DFT results

TiPdNi4 in F-43m, neutral Pd vacancy, 24-atom cell by OFR2 -> electronic density of states near the Fermi level (within about 0.4 eV) 1.047 states/eV per atom
Sr3Au2Sn4 in C2/m by MACE-MPA-0 (machine-learned potential) -> formation energy -0.64 eV/atom
cobalt nickel antimonide CoNi6Sb in P4/mmm, No. 123, neutral missing nickel atom (next to 4 Co and 8 Ni), 32-atom cell, from the pure elements by DFT-r2SCAN -> E_f 2.00 eV
CuAl2-type Ta2Ni by AM05 -> electronic density of states near the Fermi level (within about 0.4 eV) 0.937 states/eV per atom
SrCuRhSb2 in P4/nmm by PET-OMAD-S (machine-learned potential) -> lowest zone-centre optic mode frequency (negative when imaginary) -28.48 1/cm
La2PtAuZn4 intermetallic in Amm2, No. 38, nickel substitutional on platinum, 1 in 4 by DFT-r2SCAN -> lattice parameter a 7.105 angstrom, cell parameter along the b axis 4.502 angstrom, c 10.02 angstrom, mean distance between the dopant and its 9 nearest neighbours 2.739 angstrom, volume change per atom -0.609 %
Pb6S5Te in P2/m, No. 10, antimony substitutional on tellurium, 1 in 4 by DFT-PBEsol (remark: doubtful) -> substitution energy 1.12 eV
lanthanum zinc titanium oxide La2ZnTiO6 in P2_1/c, No. 14, (010) surface plane, 11.2 Å film by BEEF-vdW (remark: doubtful: it includes the strain energy of another functional's geometry) -> specific surface energy 0.97 J/m^2
Ba2AuN in R-3m, (11-20) surface, 10.0 Å film by MACE-MPA-0+D3(BJ) (machine-learned potential) -> specific surface energy 0.62 J/m^2
strontium lanthanum nickel oxide SrLaNiO4 in I4mm, No. 107, tin substitutional on nickel, 1 in 5 by DFT-r2SCAN -> substitution energy -1.70 eV
Ir8Rh2Co in C2/m, (100) surface, 13.2 Å film by r²SCAN+rVV10 -> work function 4.93 eV
indium aluminum nitride InAl2N3 in Imm2, No. 44, neutral missing nitrogen atom (next to 2 Al), 54-atom cell, from the pure elements by DFT-r2SCAN -> E_f 3.44 eV
CoS2O6F2 in P-3, No. 147 by rMS-RPBEl -> largest on-site spin moment 2.731 Bohr magnetons
BiIn2Sb3Te9 in Cm, No. 8, sheet, 1 layer by HSE06+D3 -> valence band maximum below the vacuum level 5.24 eV
Ta4GaGeC2(11-20) slab in P-6m2, No. 187, 7.9 Å film by SOGGA (remark: doubtful: it includes the strain energy of another functional's geometry) -> specific surface energy 2.91 J/m^2
Sr6Se2TeS3 in Cm by DFT-HSE06 -> mean separation ⟨d⟩ between tellurium and its 6 closest neighbors 3.224 angstrom, mean separation ⟨d⟩ between sulfur and its 6 closest neighbors 3.071 angstrom